Measurements on Ca2O7P2 (phase not stated) find a density of 3.09 g/cm³ (288 to 298 K). Calculations on Ca$_{2}$O$_{7}$P$_{2}$ [C2/m] with r²SCAN yield a density of 2.940 g cm⁻³, an average nearest-neighbor distance ⟨d$_{NN}$⟩ of 1.672 Å, a unit-cell parameter a of 6.875 Å, a lattice constant b of 9.127 Å, a c of 4.659 Å and a cell angle beta (conventional cell) of 100.8 °.

With r²SCAN, we obtain for AgLaPt$_{4}$ [F$\bar{4}$3m] a density of 15.31 g cm⁻³, an average nearest-neighbor distance ⟨d$_{NN}$⟩ of 2.846 Å, a unit-cell parameter a of 7.638 Å and a La-site bond length averaged over the 16 nearest neighbours of 3.203 Å.

Calculations on AgAuMg$_{2}$ [Fm$\bar{3}$m] with r²SCAN yield a density of 8.351 g cm⁻³, an average nearest-neighbor distance ⟨d$_{NN}$⟩ of 2.837 Å, a unit-cell parameter a of 6.551 Å and an Au-site bond length averaged over the 8 nearest neighbours of 2.837 Å.

With r²SCAN+rVV10, we obtain for Hf$_{2}$SSe$_{5}$Zr [P3m1] a density of 6.485 g cm⁻³, an average nearest-neighbor distance ⟨d$_{NN}$⟩ of 2.648 Å, a unit-cell parameter a of 3.745 Å, a c of 18.45 Å and a Hf-site bond length averaged over the 6 nearest neighbours of 2.667 Å.